When a (110)-cut slab of FeLiCs$_{2}$Cl$_{6}$ (about 14 Å thick, with F for the outermost Cl) is calculated with r²SCAN, the net moment is 0.50 μB/atom.
When trigonal CoMn$_{2}$O$_{6}$ (P$\bar{3}$1m) is calculated with rVV10, the net moment is 0.56 μB/atom.
We ran r²SCAN on PtCo2NiIrAl5 (Cm) and found that its net moment is 0.26 μB/atom.
When the (100) facet of tetragonal FeSb$_{2}$O$_{6}$ (P4$_{2}$/mnm) (4.7 Å film) is calculated with HISS, the net moment is 0.44 μB/atom.
We ran TASK on the (100) facet of tetragonal Al$_{2}$FeMn (I$\bar{4}$m2) (7.2 Å film) and found that its net moment is 1.48 μB/atom.
When a (11$\bar{2}$0)-cut slab of CrFrSe$_{2}$ (about 8 Å thick (on the ordered crystal's own axes)) is calculated with MGGAC, the net moment is 0.75 μB/atom.
We ran HSEsol on a (001) film of RuIr3Co (about 10 Å thick (on the ordered crystal's own axes), with Ni for the outermost Ir) and found that its net moment is 1.13 μB/atom.
When the (010) facet of orthorhombic Al$_{5}$Co$_{6}$Nb (Cmmm) (6.1 Å film) is calculated with HSE06 (remark: doubtful), the net moment is 0.47 μB/atom.
When a (101) film of MoCr8 (about 8 Å thick ({310} on the underlying cubic axes), with Fe for the outermost Cr) is calculated with PBEsol, the net moment is 0.45 μB/atom.
We ran rVV10 on monoclinic V$_{2}$Sn$_{2}$PtSe$_{10}$ (Cm) (remark: doubtful) and found that its net moment is 0.01 μB/atom.
When tetragonal Ru$_{2}$NpSi$_{2}$ (I4/mmm) is calculated with r²SCAN, the net moment is 0.74 μB/atom.
We ran MS-PBEl on orthorhombic Al$_{6}$CoFe$_{5}$ (Cmmm) and found that its net moment is 0.25 μB/atom.
When a 2D sheet of rhombohedral manganese disulphide (R$\bar{3}$m) (1 layer) is calculated with rMS-RPBEl, the net moment is 0.99 μB/atom.
When the (010) surface of FePd3Cu (Cmcm) (8.9 Å film) is calculated with PBEsol, the net moment is 0.85 μB/atom.
We ran HSE06 on the (010) facet of monoclinic Ir$_{5}$Fe (Cm) (8.1 Å film) and found that its net moment is 0.61 μB/atom.
When hexagonal plutonium(III) bromide (P6$_{3}$/m) is calculated with BEEF-vdW, the net moment is 1.25 μB/atom.